Calculated properties

thermal ALD of NiSi on Ni/Si-terminated NiSi(111) from Ni(iPr-amd)2, then SiH3CH3, doses: 10 Pa for 2 s then 100 Pa for 10 s, with 5 s purges, iPr-amd: N,N'-diisopropylacetamidinate | a mean-field microkinetic model on r²SCAN+rVV10//rev-vdW-DF2 (worse than guessing on published processes) (remark: this model missed its lab check; growth from the precursor alone may be false; the precursor already loosens a ligand as it lands; the model has no sink for the precursor's carbon, so any that stays limits growth; no growth of NiSi, with solid C favoured; that may be false, as this functional puts deposition too far uphill) | net per-cycle Ni growth at 100 °C 0.00 atoms/nm² | net per-cycle Si growth at 100 °C 0.00 atoms/nm²
three-step thermal ALD of NiAl with Ni(CO)4, Al(CH3)3 and H2 pulses, in that order, on NiAl(110) with mixed Al–Ni termination, doses: 10 Pa for 2 s then 100 Pa for 10 s then 100 Pa for 10 s, with 5 s purges | a mean-field microkinetic model on r²SCAN+rVV10//rev-vdW-DF2 (worse than guessing on published processes) (remark: this model missed its lab check; growth from the precursor alone may be false; the model has no sink for the precursor's carbon, so any that stays limits growth; unlimited, CVD-like growth from an endless supply of gas, off the film's composition, with solid C favoured) | net per-cycle Ni growth at 100 °C 4.0 atoms/nm² | net per-cycle Ni growth at 200 °C 1400 atoms/nm² | net per-cycle Ni growth at 300 °C 100000 atoms/nm²
thermal ALD of Ni on Ni(111) from Ni(EtCp)2, then chd, doses: 10 Pa for 2 s then 100 Pa for 10 s, with 5 s purges, chd: 1,3-cyclohexadiene | a mean-field microkinetic model on optB88-vdW//rev-vdW-DF2 (worse than guessing on published processes) (remark: this model missed its lab check; the model has no sink for the precursor's carbon, so any that stays limits growth; no growth of Ni, with solid C favoured; that may be false, as this functional puts deposition too far uphill) | net per-cycle Ni growth at 100 °C 0.00 atoms/nm² | net per-cycle Ni growth at 200 °C 0.00 atoms/nm² | net per-cycle Ni growth at 300 °C 0.00 atoms/nm² | net per-cycle Ni growth at 400 °C 0.00 atoms/nm²